## K2MgCl2I2 in I4/mmm, at 1.5 GPa
HSE06 results
theoretical smallest direct gap: 4.880 eV
median energy of the optical transitions: 9.373 eV

## La₄NiO₈ in Cmmm
r2SCAN results
volume: 13.8 Å³ per atom

## lead disulfide in P4/nmm, with the lattice vectors of NpS₂
PET-OMat-S (machine-learned potential) results
remark: without LO-TO splitting
top optical phonon: 252 cm⁻¹

## Ag3TeO3F3 in R3
r2SCAN results
remark: doubtful
lattice constant c: 13.82 Å

## Cs₃ClBr₂ in P-3m1
r2SCAN results
shear modulus (Hill average): 5.61 GPa
Young's modulus (Hill average): 14.67 GPa
elastic constant C11: 20.06 GPa
elastic constant C12: 7.38 GPa
elastic constant C13: 10.85 GPa

## Ir₂SbAsS₂ in P2₁
r2SCAN results
volume: 17.6 Å³ per atom

## BaCa2Cu2Al2 in R-3m
optPBE-vdW results
volume: 27.6 Å³ per atom

## YFe3Ni2 in P6/mmm
PET-OMat-S (machine-learned potential) results
elastic constant C44: 51.65 GPa
Poisson's ratio (Hill average): 0.264
longitudinal speed of sound in a polycrystal: 4.866 km/s
transverse speed of sound in a polycrystal: 2.754 km/s
elastic Debye temperature: 376.2 K